formula, system, theory, remark, charge state with minimum formation energy at the GaN VBM [e], stable charge state for the Fermi level at the GaN conduction band minimum [e]
"Si DB (N_3 back-bonds) with added Br, Si3N4 on polar GaN, near-interface", "a-Si3N4/GaN(000-1) N-face, interface 2, 1.0 Å into the a-Si3N4", DFT-HSE06, one site in one model; shallow levels aren't counted; a lower structure may be missing; the passivant doesn't stay bonded at the defect; the defect moves or rebonds away from this site; a nearby site is lower; a lower state of another sort isn't counted; its rebonding leaves an atom further out short of a bond, 2, 0.00